monoclinic Rb2CuAgZn2Se4 (C2/m); DFT-r2SCAN; shortest Rb–neighbor distance in the first coordination shell: 3.553 Å; maximum first-shell Rb–neighbour separation r_max: 4.462 Å